Calculated properties

Within optB88-vdW//r2SCAN+rVV10, the reaction [C8H17O3P]H* + RuO4 → [C8H17O3P]ORuO2(OH)* at a full inhibitor layer of octylphosphonic acid (bound by OctPO3H2 + OH* → PC8H18O3* + H2O; 4.1 per nm²), less one molecule per cell, on amorphous SiO2 with 4.1 OH per 100 Å² of surface (lateral cell area: 1.45 nm²) (remark: not checked against measurements; an unconfirmed saddle; one patch of a glass that a learned potential made; the reference layer relaxed to a lower form; the slab has a lower form) is found to have a transition-state energy (relative to the separated reactants) of 0.68 eV and an activation barrier (from the adsorbed state) of 1.27 eV.